Simulation summary

Q: What does rev-vdW-DF2 with spin-orbit coupling give for untwisted double-layer MoS2 with staggered AbA BcB stacking order (stacking written from the bottom layer up, anion sites capitalized, field-effect doping with two symmetric gates, 300 K electronic temperature, no relaxation upon doping, top vacuum referenced to bottom vacuum, both extrapolated to the midpoint between the two surface atomic planes) (remark: the same calculation in r2SCAN+rVV10 missed its lab check)?
A: The out-of-plane potential step at electron sheet concentration ns = 3×10¹³ cm⁻² is -22.4 mV.

Q: What does rev-vdW-DF2 with spin-orbit coupling give for untwisted double-layer MoSe2 with staggered AbA BcB stacking order (stacking written from the bottom layer up, anion sites capitalized, field-effect doping with two symmetric gates, 300 K electronic temperature, no relaxation upon doping, top vacuum referenced to bottom vacuum, both extrapolated to the midpoint between the two surface atomic planes) (remark: the same calculation in r2SCAN+rVV10 missed its lab check)?
A: The out-of-plane potential step at electron sheet concentration ns = 3×10¹³ cm⁻² is -26.5 mV.

Task: estimate the r²SCAN+rVV10 result for 1L-MoSe2 on 1L-WSe2 (antiparallel, AbA CbC) (sites lettered from the bottom, anions in capitals, strained to a common lattice, doped by two symmetric gates, carriers at 300 K, atoms held fixed, steps are vacuum above minus below, each extrapolated to the plane midway between the outermost atoms) (remark: this method missed its lab check).
Answer: out-of-plane potential step at electron sheet concentration ns = 3×10¹³ cm⁻² -233.1 mV

Q: What does rev-vdW-DF2 with spin-orbit coupling give for antiparallel bilayer PtSe2 with AbC AcB stacking (stacking written from the bottom layer up, anion sites capitalized, field-effect doping with two symmetric gates, 300 K electronic temperature, no relaxation upon doping, top vacuum referenced to bottom vacuum, both extrapolated to the midpoint between the two surface atomic planes) (remark: the same calculation in r2SCAN+rVV10 missed its lab check)?
A: The out-of-plane potential step at electron sheet concentration ns = 3×10¹³ cm⁻² is 75.4 mV.